First-principles data

According to r2SCAN meta-GGA, TaAl3 (I4/mmm) (D022 structure, under a constant hydrostatic tension of 2 GPa, in tension along [100], other stresses relaxed, stress and strain counted from the hydrostatic state) (remark: past the first instability in r2SCAN) has a transverse strain (along [010], at 13.8% tensile strain) of -5.1 %, a transverse strain (along [010], at 15% tensile strain) of -6.1 %, a transverse strain (along [010], at 15.6% tensile strain) of -6.8 %, a transverse strain (along [010], at 16.2% tensile strain) of -8.4 % and a transverse strain (along [010], at 17.5% tensile strain) of -19.2 %.